Au3Ni [P63/mmc, hexagonal] | r²SCAN | mean atomic volume: 15.8 Å3/atom
H4PbNCl3 [R3, rhombohedral], at 8 gigapascals | GGA-PBEsol | mean atomic volume: 15.8 Å3/atom